r²SCAN+rVV10 run on Pm-3m ScAl3(111) on P-1 CaGe2O5(100) finished: shortest distance across the interface = 1.83 Å, dipole-induced potential shift at the interface = -0.98 eV
r²SCAN+rVV10 with HSE06 band edges run on F-43m SiGe(110) with an I-42m Cu2CdGeSe4(001) overlayer finished: valence band offset (Cu2CdGeSe4 relative to SiGe) = -0.72 eV, conduction band offset (Cu2CdGeSe4 relative to SiGe) = -0.90 eV
r²SCAN+rVV10 run on Fm-3m BaS(100)/I-42m Zr3GeO8(001) junction finished: work of separation W_sep = 0.54 J/m^2, shortest distance across the interface = 2.68 Å, dipole-induced potential shift at the interface = -1.28 eV
r2SCAN run on B in place of Al or In at the interface of In0.5Al0.5As on InP(001), 1.43×10¹⁴ per cm² finished: energy of segregation to the interface from within InP = -0.09 eV, energy of segregation to the interface from within In0.5Al0.5As = -0.24 eV, impurity energy difference (In0.5Al0.5As bulk minus InP bulk) = 0.14 eV, change in the band offsets of In0.5Al0.5As relative to InP = 0.00 eV